First-principles data

- Pd5CdSe (P4/mmm): r2SCAN meta-GGA ΔEf -0.3 eV per atom
- TlY2F7 (Cmmm): r2SCAN meta-GGA D_calc 4.97 g/cm3, signed distance to the hull of all other phases (positive above) 37 meV per atom, E_coh per atom 5.59 eV per atom
- Pt/Re/Os(0001) at 200 °C: VASP (RPBE) d-band center relative to the Fermi level -2.74 eV, lowest energy of exchange with the subsurface layer 1.14 eV, C–O stretching frequency of atop CO 2065 cm-1, thermal desorption temperature 272 K
- MgNi4P2 (P4_2/mnm): r2SCAN meta-GGA D_calc 6.33 g/cm3, signed distance to the hull of all other phases (positive above) -2 meV per atom, E_coh per atom 4.44 eV per atom, density of states at the Fermi energy 0.46 per eV per atom
- double perovskite Ba2MgTeO6: r2SCAN+rVV10 volume per atom 13 Å^3/atom
- Ruddlesden-Popper Rb2CdCl4: r2SCAN+rVV10 self-trapping energy for holes 0.87 eV, self-trapped hole level depth 2.66 eV
- Ge(111) terminated with 2/3 Cl and 1/3 N under +1% strain: our DFT code (LDA) (remark: counted from the hydrogen-terminated face) additional surface stress 3.06 N/m
- Re47Pt (P-62m): r2SCAN meta-GGA magnetic moment 0.0 μB per atom